At the r²SCAN level, Re at the Σ5 (001) twist grain boundary in bcc Mo (substituting on the most compressed Mo site, one solute atom per 0.99 nm²) (remark: this method missed its lab check) shows a dopant or impurity segregation energy, bulk Mo substitutional site as zero (negative if trapped) of -0.30 eV.